First-principles data

HSE06 hybrid DFT run on rhombohedral AgZnSH (R-3m), lattice fixed to that of NaZnSH finished: calculated minimum direct band gap = 2.964 eV
r2SCANh run on AgHg2BSe2S2 (Pmn21) finished: calculated minimum direct band gap = 1.199 eV
HSE06 hybrid DFT run on monoclinic BaCF (C2/m), biaxially strained by -1.2% in the (001) plane finished: calculated minimum direct band gap = 4.827 eV
B3PW91 run on tetragonal Hg6SeTe5 (P-4m2) finished: calculated minimum direct band gap = 0.514 eV